Computed values

r2SCAN run on SnSi4C2Ge3 in Imm2, (100) surface, 5.2 Å film finished: avg. NN distance rNN = 2.049 Å, extent of the slab's atomic coordinates along the surface normal = 4.566 Å, shortest interatomic contact = 1.793 Å